r²SCAN gives tetragonal Mg5Pd4Al (space group P4/mmm, no. 123) a second-order elastic constant C11 of 109 GPa, a second-order elastic constant C12 of 94.8 GPa, a second-order elastic constant C13 of 74.9 GPa, a second-order elastic constant C33 of 108 GPa, a second-order elastic constant C44 of 63.4 GPa and a second-order elastic constant C66 of 61.3 GPa.

r²SCAN predicts that BiCu3Se3 (space group R-3) has a second-order elastic constant C11 of 75.0 GPa, a second-order elastic constant C12 of 30.6 GPa, a second-order elastic constant C13 of 23.8 GPa, a second-order elastic constant C33 of 71.7 GPa, a second-order elastic constant C44 of 3.3 GPa and a second-order elastic constant C14 of 3.0 GPa.

r²SCAN predicts that Y4TeSe2S (space group P2/m) has a second-order elastic constant C11 of 122 GPa, a second-order elastic constant C12 of 53.8 GPa, a second-order elastic constant C13 of 56.6 GPa, a second-order elastic constant C22 of 125 GPa, a second-order elastic constant C23 of 58.7 GPa and a second-order elastic constant C33 of 120 GPa.

r²SCAN predicts that monoclinic ScAu8Zn2 (space group C2/m, no. 12) has a second-order elastic constant C11 of 172 GPa, a second-order elastic constant C12 of 127 GPa, a second-order elastic constant C13 of 104 GPa, a second-order elastic constant C22 of 171 GPa, a second-order elastic constant C23 of 124 GPa and a second-order elastic constant C33 of 165 GPa.

r²SCAN predicts that monoclinic BaErAgS3 (space group C2/m, no. 12) has a second-order elastic constant C46 of -2.1 GPa.

r²SCAN predicts that monoclinic GeSi (space group P2_1, no. 4) has a second-order elastic constant C46 of 0.1 GPa.

r²SCAN predicts that monoclinic Ca3NiGe3 (space group C2/m, no. 12) has a second-order elastic constant C46 of 10.0 GPa.

r²SCAN predicts that orthorhombic W3Ru3Ir2 (space group Pmmm, no. 47) has a second-order elastic constant C44 of 270 GPa, a second-order elastic constant C55 of 231 GPa and a second-order elastic constant C66 of 225 GPa.

r²SCAN gives monoclinic Rb2ScF5 (space group C2/m, no. 12) a second-order elastic constant C44 of 20.0 GPa, a second-order elastic constant C55 of 18.0 GPa, a second-order elastic constant C66 of 17.9 GPa, a second-order elastic constant C15 of 0.7 GPa, a second-order elastic constant C25 of 2.0 GPa and a second-order elastic constant C35 of -2.5 GPa.

r2SCAN+rVV10 predicts that triclinic C8H24Cl2CuN4O8 (space group P-1, no. 2) has a second-order elastic constant C24 of 1.5 GPa, a second-order elastic constant C25 of -0.7 GPa, a second-order elastic constant C26 of -1.2 GPa, a second-order elastic constant C34 of 1.5 GPa, a second-order elastic constant C35 of -0.4 GPa and a second-order elastic constant C36 of -0.1 GPa.

r²SCAN predicts that W8Ru (space group I4/mmm) has a second-order elastic constant C11 of 514 GPa, a second-order elastic constant C12 of 212 GPa, a second-order elastic constant C13 of 220 GPa, a second-order elastic constant C33 of 518 GPa, a second-order elastic constant C44 of 142 GPa and a second-order elastic constant C66 of 134 GPa.

r2SCAN+rVV10 predicts that triclinic CoOs(NH3)6(SCN)6 (space group P-1, no. 2) has a second-order elastic constant C44 of 6.7 GPa, a second-order elastic constant C55 of 8.6 GPa, a second-order elastic constant C66 of 4.5 GPa, a second-order elastic constant C14 of -2.2 GPa, a second-order elastic constant C15 of 0.8 GPa and a second-order elastic constant C16 of -1.0 GPa.

r²SCAN predicts that orthorhombic Sc6Au5In (space group Immm, no. 71) has a second-order elastic constant C44 of 36.8 GPa, a second-order elastic constant C55 of 25.1 GPa and a second-order elastic constant C66 of 58.3 GPa.

r²SCAN gives monoclinic Sr6ZnIr2O12 (space group C2/m, no. 12) a second-order elastic constant C11 of 191 GPa, a second-order elastic constant C12 of 89.1 GPa, a second-order elastic constant C13 of 86.0 GPa, a second-order elastic constant C22 of 192 GPa, a second-order elastic constant C23 of 88.4 GPa and a second-order elastic constant C33 of 231 GPa.

r²SCAN gives orthorhombic Ta2Ni3Rh3 (space group Pmmm, no. 47) a second-order elastic constant C44 of 159 GPa, a second-order elastic constant C55 of 149 GPa and a second-order elastic constant C66 of 166 GPa.

r2SCAN+rVV10 predicts that monoclinic HgBiSb (space group P2_1/m, no. 11) has a second-order elastic constant C46 of 0.2 GPa.